Pt3Pd2Zn4 in P-3m1 by HSE03 => density of states within about 0.4 eV of the Fermi energy 0.244 states/eV per atom
CuGe2MnSr in I-4m2 by PBEsol => elastic modulus C13 53.74 GPa, elastic modulus C33 119.2 GPa, elastic modulus C44 55.26 GPa, highest spin magnetic moment among all atomic sites 3.179 μ_B, Voigt-Reuss-Hill Poisson ratio ν_VRH 0.240, v_L (polycrystal) 4.664 km s⁻¹
(10-10) Ge2Nb3SiTi3 surface in P-62m, 11.8 Å thick layer by PBEsol => density of states within about 0.2 eV of the Fermi energy 0.789 states/eV per atom
Al8As3P2Sb3 in Cm, neutral V_As defect (site 2 of 3), supercell of 32 atoms by vdW-DF2 (remark: doubtful) => net spin magnetic moment per cell 0.111 μ_B, highest spin magnetic moment among all atomic sites 0.014 μ_B
Ca2MgIn6 in P-3m1 by PBEsol (remark: doubtful) => density of states within about 0.2 eV of the Fermi energy 0.396 states/eV per atom
YF3 in P-3c1, (0001) surface, 10.4 Å film by LDA => ionisation energy 9.11 eV
(110) CoGaTi2 surface in P4/mmm, 5.9 Å thick layer by r²SCAN+rVV10 => density of states within about 0.2 eV of the Fermi energy 0.763 states/eV per atom
Te4VZr in P2/m, free-standing 2D crystal, 2 ML by LDA => work function 5.11 eV
Fe6GaN2Ni in Fm-3m, neutral V_Ni defect, 40 atoms per supercell, pure elements as reference by r²SCAN+rVV10 => formation energy 1.12 eV
NbSnTi2 in Fm-3m, As_Sn defect, 1 out of 8 by r²SCAN => cell length a 6.544 angstrom, ⟨d_NN⟩ (dopant site, 8-fold coordination) 2.774 angstrom, relative change in mean atomic volume -1.381 %
(10-10) Ni3Zn2Zr surface in P-3m1, 10.8 Å thick layer by AM05 => work function 3.50 eV
Sn3Ti5 in P63/mcm, Sc_Ti defect (15-fold site), 1 out of 20 by PBEsol => density of states within about 0.4 eV of the Fermi energy 0.901 states/eV per atom
Bi5O14Sb3 in P-1 by TPSS => CBM effective mass 1.77 mₑ
strontium titanate in R-3c, La_Sr defect, 1 out of 8 by LDA => calculated maximum bandgap in the neighbourhood of the Fermi energy 2.154 eV, calculated E_gap (HOMO-LUMO) 0.000 eV [experimental value: SrTiO3 (perovskite): band gap 3.2 eV (n-type anode, band-gap light photon energy)]
Hf10Ga6N in P-31m, (11-20) surface, 7.9 Å film by PBEsol => work function 4.52 eV
rhodium in R-3m by HSE06 => density of states within about 0.2 eV of the Fermi energy 1.062 states/eV per atom, mean carrier speed at the Fermi energy 5.259 10⁵ m/s